First-principles data

When sodium at the barium position in barium sulfate (BaSO₄) (Pnma) (under the most favorable growth conditions for the defect) is calculated with r2SCAN with HSE06 band edges (remark: further charges may be stable), the ΔEf(q = 0) with the Fermi energy at the VBM is 1.24 eV and the ΔEf(q = -1) with the Fermi energy at the VBM is 2.93 eV.
We ran r2SCAN+U on the (010) surface of NaMnF4 (P21/c) (ending in F over F, from the bulk band edges) and found that its electron affinity is 5.11 eV.